First-principles data

crystal & space group & case & functional & net magnetization [Bohr magnetons per atom] \\
\hline
Fe7Sn & I4/mmm & -2% uniaxial strain along [001] & r2SCAN meta-GGA & 2.22 \\